Calculated properties

SevenNet-0 (machine-learned potential) predicts that Si5Ge3 (P-43m, No. 215) (-2.25% uniaxial strain along [110]) (remark: without LO-TO splitting) has a highest Γ-point phonon frequency of 374 cm-1.

LDA gives Pb3S2Se (P-3m1, No. 164) (remark: without LO-TO splitting) a highest Γ-point phonon frequency of 235 cm-1.

r²SCAN predicts that In2GaAlP4 (Cm, No. 8) (remark: without LO-TO splitting) has a highest Γ-point phonon frequency of 428 cm-1.

SCC-DFTB (tight binding) predicts that 4H-Ag (+1.5% uniaxial strain along [1-100], other dimensions held) (remark: without LO-TO splitting) has a highest Γ-point phonon frequency of 104 cm-1.